formula	symmetry	system	functional	remark	result
TaV$_3$Fe$_4$P$_4$	Pm	-	AM05	-	density of states within about 0.4 eV of the Fermi level 0.725 states/eV per atom
Fe$_5$Ga$_2$Al	I4/mmm	tin-for-gallium substitution (Sn$_{Ga}$), 12.5% Sn	r2SCAN	doubtful: the result may owe much to the strain of another method's geometry	density of states within about 0.4 eV of the Fermi level 0.840 states/eV per atom; spin polarisation near the Fermi level -53.26 %; net spin moment of the cell 43.01 μB; largest spin moment on one atom 2.607 μB
Ti$_4$ZnInN$_2$	P$\bar{6}$m2	-	r2SCAN	-	density of states within about 0.4 eV of the Fermi level 0.446 states/eV per atom
Ti3SnC	Pm-3m	-	vdW-DF-cx	-	density of states within about 0.4 eV of the Fermi level 1.137 states/eV per atom; shear modulus (Hill average) 41.39 GPa; Young's modulus (Hill average) 114.1 GPa; elastic constant C11 210.9 GPa; elastic constant C12 130.3 GPa; elastic constant C44 42.13 GPa
TiWN$_2$	P3m1	neutral nitrogen vacancy defect (Vac$_{N}$) (next to 3 Ti and 1 W), 32-atom cell	PBEsol	-	density of states within about 0.4 eV of the Fermi level 0.577 states/eV per atom
CaNb$_3$O$_6$	Immm	vanadium-for-niobium substitution (6-fold site), 1 in 12	r2SCAN	doubtful: the cells may be in different spin or electronic states, so their differences needn't come from the stated change	density of states within about 0.4 eV of the Fermi level 0.200 states/eV per atom
Ti3Ir2NiSi3	P-62m	-	r2SCAN	-	density of states within about 0.4 eV of the Fermi level 0.653 states/eV per atom; shear modulus (Hill average) 73.31 GPa; Young's modulus (Hill average) 196.9 GPa; elastic constant C11 317.2 GPa; elastic constant C12 206.3 GPa; elastic constant C13 145.8 GPa
ScZr2InN	P4/mmm	neutral Zr vacancy, 30-atom cell	PBEsol	-	density of states within about 0.4 eV of the Fermi level 0.556 states/eV per atom
Ti$_4$Al$_7$Ge	P$\bar{1}$	close pair	r2SCAN	-	density of states within about 0.4 eV of the Fermi level 0.475 states/eV per atom; interaction energy of the pair (negative for attraction) 0.215 eV
Mn$_2$TiCrTe$_6$	R3	-	mBEEF	-	density of states within about 0.4 eV of the Fermi level 0.475 states/eV per atom; spin polarisation near the Fermi level 13.45 %; largest spin moment on one atom 3.963 μB
Y3Ag2Si4	C2/m	neutral Y vacancy (site 1 of 2), 27-atom cell	PBEsol	-	density of states within about 0.4 eV of the Fermi level 0.377 states/eV per atom
Au$_2$In$_2$SnBi	R3m	neutral antisite indium on the gold sublattice (In$_{Au}$) (next to 1 Bi, 6 In and 1 Sn), 24-atom cell	PBEsol	-	density of states within about 0.4 eV of the Fermi level 0.422 states/eV per atom
1T-PdTe$_2$	-	-	SOGGA	-	density of states within about 0.4 eV of the Fermi level 0.464 states/eV per atom
TaIrNiZn	I-4m2	Fe substituting for Ir, 1 in 8	HSE06	-	density of states within about 0.4 eV of the Fermi level 0.221 states/eV per atom
ScTe	P6$_3$/mmc	-	PBEsol	-	density of states within about 0.4 eV of the Fermi level 0.616 states/eV per atom
CsCl-type VRu	-	palladium-for-vanadium substitution (Pd$_{V}$), 25% Pd	EV93	-	density of states within about 0.4 eV of the Fermi level 0.975 states/eV per atom